[LDA] Si3GeSn2 [Imm2], -2% biaxial strain in the (001) plane: electronic density of states near the Fermi level (within about 0.2 eV) = 0.086 states/eV per atom, total energy per atom referenced to zero strain = 7.900 meV/atom, average of the two in-plane principal stresses (tension taken as positive) = -2.666 GPa
[LDA] BiCoO3 (bismuth cobaltate) [R3c], +2% biaxial strain in the (0001) plane (remark: doubtful: the average over energy may be far from the value at the Fermi level itself, and can even change the other way): electronic density of states near the Fermi level (within about 0.2 eV) = 0.363 states/eV per atom
[PBE] D022 tantalum trialuminide: electronic density of states near the Fermi level (within about 0.2 eV) = 0.163 states/eV per atom, mean magnitude of the group velocity on the Fermi surface = 3.458 10⁵ m/s, G_VRH = 103.8 GPa, Young's modulus E in the Hill approximation = 246.7 GPa, elastic stiffness constant C11 = 248.1 GPa, elastic stiffness constant C12 = 96.39 GPa
[PBE] Ca3Hg2 [P4/mbm], +1.5% biaxial strain in the (110) plane: electronic density of states near the Fermi level (within about 0.2 eV) = 0.794 states/eV per atom, total energy per atom referenced to zero strain = 2.025 meV/atom, average of the two in-plane principal stresses (tension taken as positive) = 0.666 GPa